Computed values

Crystal  Space group  Theory  Result
Fe$_{3}$Ir$_{13}$  Amm2, orthorhombic  r2SCAN meta-GGA  magnetic moment 0.00 μB/atom
Cs$_{2}$Gd$_{7}$SiCl$_{18}$  R$\bar{3}$, rhombohedral  r2SCAN+rVV10  calculated band gap 0.14 eV